Simulation summary

Within HSE06, an As dangling bond (backed by two Ga and one Al) with added H near the interface of Al2O3 on As-terminated GaAs(001) (1.0 Å into the GaAs from interface 2, the lower As-terminated (001) face of GaAs against Al2O3) (remark: one site in one model; this method missed its lab check) is found to have an isotropic As-75 hyperfine coupling constant of the atom with the largest spin density, charge state +1 of 820.9 MHz.
Within HSE06, V_Ga + H near the Al2O3/In0.5Ga0.5As(001) interface with As termination (distance from interface 1 5.4 Å, within In0.5Ga0.5As, upper (001) face ending in As and adjoining Al2O3) (remark: one site in one model; this method missed its lab check) is found to have an isotropic As-75 hyperfine coupling constant of the atom with the largest spin density, charge state +1 of 553.0 MHz.